At the HSE level, a Si atom (bonded to 2 Ge at 2.36 to 2.37 Å and 1 Si at 2.39 Å; 0.0 Å from the defect's centre; 0.6 Å into the Si0.75Ge0.25 from the Si0.75Ge0.25/SiO2 interface at the channel's lower face) at a Si dangling bond (backed by two Ge and one Si) (charge 0; spin moment 1 μB; 0.6 Å into the Si0.75Ge0.25 from the Si0.75Ge0.25/SiO2 interface at the channel's lower face) in a stack of HfO₂/SiO₂/strained-Si₀.₇₅Ge₀.₂₅(001) stack (Si in-plane lattice parameter) (remark: one small model of the interface; the alloy is an ordered stand-in) shows an intrinsic-atomic-orbital (IAO) charge of Si (ground state) of -0.01 e.
At the r²SCAN on r²SCAN+rVV10 geometries level, the adsorbed product of the step RuCp2 → C10H9Ru* + H* (RuCp2 dissociates at a C-H bond of a ring) on bare (0001)-oriented ruthenium surface (coverage = 0.99/nm2) (remark: the product may have lower forms) shows a work function with the adsorbate of 3.82 eV.